First-principles data

r2SCAN+rVV10 gives the reaction Zr(NEtMe)4 → Zr(NEtMe)3* + NEtMe* (dissociative adsorption) on bare Si(100)-p(2×2) with buckled dimers (simulation cell of area 1.18 nm²) a Δμ (outward, per cell), adsorbed products minus pre-step surface of 0.86 e Å.
rev-vdW-DF2 gives the reaction Ti(CH3CH(CH3)O)2* + H* → Ti(CH3CH(CH3)O)* + CH3CH(CH3)OH* on Si/Ti-terminated Ti5Si3(0001) (remark: this method puts whole depositions too far uphill; the program warned about an electronic state) a reaction energy relative to isolated adsorbed species, without coadsorbate interactions of 2.46 eV.